* clean Cu(111) surface versus an a-HfO2 surface with 6.7 OH groups per nm², initial uptake of (cyclopentadienyl)tris(dimethylamido)hafnium with no inhibitor, precursor partial pressure 10 Pa: transition-state theory on r2SCAN+rVV10 (no better than guessing on published processes) (remark: this method missed its lab check on sticking probabilities; first steps on ideal surfaces, not a film's selectivity; one patch of a glass that a learned potential made; this approach missed its lab check on selectivity; uptake on Cu(111) may be too high) orders of magnitude by which uptake on Cu(111) is faster than on HfO2 at 150 °C 0.0, orders of magnitude by which uptake on Cu(111) is faster than on HfO2 at 250 °C -0.1, orders of magnitude by which uptake on Cu(111) is faster than on HfO2 at 350 °C -0.8